Si4C3Ge [Cm] | SCAN | density of states within about 0.2 eV of the Fermi energy: 0.130 states/eV per atom
NbMoCo₆ [P4/mmm] | GGA-PBEsol | density of states within about 0.2 eV of the Fermi energy: 1.042 states/eV per atom | DOS spin polarization near E_F: 2.76 % | largest atomic spin magnetic moment: 0.083 Bohr magnetons
ZrSnS₂Se₂ [P2/m], +1.5% isotropic strain within the (100) plane | optB88-vdW (remark: doubtful: the average over energy may be far from the value at the Fermi level itself, and can even change the other way) | density of states within about 0.2 eV of the Fermi energy: 0.209 states/eV per atom
rock-salt HfB [Fm-3m] | GGA-PBEsol | density of states within about 0.2 eV of the Fermi energy: 0.538 states/eV per atom | average v_F: 6.875 10⁵ m/s | direction-averaged ω_p: 7.141 eV | ρ_0λ averaged over transport directions: 6.918 10⁻¹⁶ Ω m²
Ga₂Ge₂Te₅ [P3̄m1], in the Sc₂Ge₂Te₅ lattice | r²SCAN+SOC | density of states within about 0.2 eV of the Fermi energy: 0.404 states/eV per atom
calcium ruthenium trioxide (CaRuO₃) [I4/mcm] | AM05 | density of states within about 0.2 eV of the Fermi energy: 0.793 states/eV per atom | DOS spin polarization near E_F: -4.47 % | largest atomic spin magnetic moment: 0.042 Bohr magnetons
niobium gallium carbide MAX phase, in the Nb₂AlC lattice | LDA | density of states within about 0.2 eV of the Fermi energy: 0.440 states/eV per atom
HfZrN₂ [Pmma], -1.2% isotropic strain within the (010) plane | r²SCAN | density of states within about 0.2 eV of the Fermi energy: 0.246 states/eV per atom | ΔE vs. the undeformed cell: 6.793 meV/atom | mean biaxial stress (tension positive): -7.512 GPa
indium monoselenide (InSe) [Fm3̄m], in the InTe lattice | rVV10 | density of states within about 0.2 eV of the Fermi energy: 0.671 states/eV per atom | average v_F: 6.386 10⁵ m/s
Hf₂S₂SeTe [P3m1], in the Mo₂S₂SeTe lattice | GGA-PBE | density of states within about 0.2 eV of the Fermi energy: 0.695 states/eV per atom
Ta2NbSi6 [C222], +2.4% uniaxial strain along [010], other dimensions held | GGA-PBE | density of states within about 0.2 eV of the Fermi energy: 0.340 states/eV per atom | ΔE vs. the undeformed cell: 8.771 meV/atom | σ_uniaxial (tensile > 0): 7.691 GPa
Pb₃C₂Ge [P3m1] | r²SCAN | density of states within about 0.2 eV of the Fermi energy: 0.207 states/eV per atom
ZnGeSe₂ [P4mm], in the SnGeSe₂ lattice | SCAN | density of states within about 0.2 eV of the Fermi energy: 0.189 states/eV per atom | average v_F: 5.376 10⁵ m/s
WSiC₂ [R3m], under uniaxial strain of +1.5% in the [0001] direction | GGA-PBEsol | density of states within about 0.2 eV of the Fermi energy: 0.402 states/eV per atom | average v_F: 3.412 10⁵ m/s
bcc Fe [Im-3m], +4.5% biaxial strain in the (111) plane | r²SCAN | density of states within about 0.2 eV of the Fermi energy: 0.695 states/eV per atom | average v_F: 4.875 10⁵ m/s | DOS spin polarization near E_F: -59.24 % | largest atomic spin magnetic moment: 2.752 Bohr magnetons; vs lab value: unstrained Fe (Im-3m): ordered moment 2.18 μB (for Fe, net of 3d and 4s parts, neutron diffraction)
Zr2NbCN2 [Imm2] | optB88-vdW | density of states within about 0.2 eV of the Fermi energy: 0.342 states/eV per atom
PdAu6CuIn2 [P3m1] | r²SCAN (remark: doubtful) | density of states within about 0.2 eV of the Fermi energy: 0.331 states/eV per atom
Mn₂SbPSe₆ [R3], -1.2% isotropic strain within the (0001) plane | rVV10 | density of states within about 0.2 eV of the Fermi energy: 0.381 states/eV per atom | DOS spin polarization near E_F: 75.65 % | largest atomic spin magnetic moment: 3.711 Bohr magnetons | ΔE vs. the undeformed cell: 1.829 meV/atom | mean biaxial stress (tension positive): -0.963 GPa
SiSn [Pm3̄m] | GGA-PBE | density of states within about 0.2 eV of the Fermi energy: 0.552 states/eV per atom | average v_F: 13.15 10⁵ m/s | energy relative to the P3̄m1 phase: 281.1 meV/atom
gallium telluride (GaTe) [P6₃/mmc] | r²SCAN (remark: doubtful) | density of states within about 0.2 eV of the Fermi energy: 0.306 states/eV per atom | average v_F: 8.124 10⁵ m/s
Ti₆GaAs [P6̄m2], +2% isotropic strain within the (0001) plane | RPBE | density of states within about 0.2 eV of the Fermi energy: 0.905 states/eV per atom
Re₃B [Cmcm], under uniaxial strain of -1.5% in the [100] direction | GGA-PBEsol | density of states within about 0.2 eV of the Fermi energy: 0.526 states/eV per atom | ΔE vs. the undeformed cell: 3.863 meV/atom | σ_uniaxial (tensile > 0): -6.976 GPa
HfCoNiSi₂ [I4̄m2] | GGA-PBE | density of states within about 0.2 eV of the Fermi energy: 0.750 states/eV per atom
VHI [P63/mmc], at 8 GPa | GGA-PBEsol | density of states within about 0.2 eV of the Fermi energy: 1.027 states/eV per atom | DOS spin polarization near E_F: 100 % | largest atomic spin magnetic moment: 2.662 Bohr magnetons